optB86b-vdW predicts that Cl7I2Sb (space group #2) has an average sound velocity vm of 1.18 km/s, a maximum speed of sound in any direction of 2.95 km/s, a min. single-crystal sound speed (all directions) of 0.77 km/s, a longitudinal acoustic impedance of the polycrystalline aggregate of 6.6 MRayl and a κ_min (Cahill, 300 K) of 0.23 W/m-K.
r2SCAN+U+rVV10 gives FeBr2 (space group Pbcn) an E_form of -0.78 eV/atom. When FeBr2 (P-3m1) is measured, the formation enthalpy is -251 kJ/mol (298 K).
DFT (r2SCAN) predicts that FeMnO6Y2 (space group #14) has a shear modulus of 83 GPa and a Young modulus of 218 GPa.
DFT (r2SCAN) gives CaO4Se (space group #63) a shear modulus of 23 GPa and a Young modulus of 59 GPa.
r2SCAN+U+rVV10 gives CrF7V (space group #14) a maximum local moment m_max of 2.39 Bohr magnetons, a saturation magnetisation μ_0M_s of 0.00 T and an energy gain of the FM state over the most stable alternative spin configuration of -4 meV per magnetic atom.
r2SCAN+rVV10 gives Fe5AgSe2 (space group Amm2) an average volume per atom of 16.9 A^3/atom.
DFT (r2SCAN) predicts that BFe4Y (space group #191) has a maximum local moment m_max of 2.80 Bohr magnetons, a saturation magnetisation μ_0M_s of 1.24 T, an absolute value of the spin polarization at EF of 6 % and an energy gain of the FM state over the most stable alternative spin configuration of 24 meV per magnetic atom.
hybrid DFT (HSE06) predicts that S4Te2 (space group #12) has a theoretical electronic band gap of 2.08 eV.
DFT (r2SCAN) predicts that CaHfO (space group #156) (remark: the magnetic order is undecided) has a total magnetic moment per atom of 0.00 μB per atom.
DFT-PBEsol predicts that Al4Cr4NbV3 (space group #164) has an E_form of -0.03 eV/atom.
DFT (r2SCAN) gives the (105) surface of Mn2Pt2Al (space group I4/mmm) an electron work function of 4.46 eV.
G₀W₀@HSE06 with spin-orbit coupling gives Mg3Na2Pb2 (space group #72) (start: HSE06) an energy margin of the class assignment at the G0W0 level of 0.35 eV, an E_inv (G0W0, negative for inverted bands) of -0.35 eV and a persistent inversion energy in the single-shot GW approximation of -0.35 eV.